Calculated properties

DFT-r2SCAN gives diamond (carbon) (+2.4% biaxial strain in the (110) plane) a lowest optical phonon at the zone centre (negative if imaginary) of 1233 cm⁻¹, a mean lattice thermal conductivity at 300 K of 1830 W/(m K) and a mean lattice thermal conductivity at 300 K with a single isotope of each element of 2616 W/(m K). As measured, unstrained C (diamond, Fd-3m) has a thermal conductivity of 2100 W/(m K) (typical value).
DFT-PBEsol predicts that ZnCd5Te6 in R3 has a lowest optical phonon at the zone centre (negative if imaginary) of 28.51 cm⁻¹.